Task: estimate the HSE06//r2SCAN+rVV10 result for bare α-quartz SiO2(0001), closed by siloxane bridges (remark: a thin slab's edges, which may be those of its other face).
Answer: conduction band minimum relative to the vacuum level -1.98 eV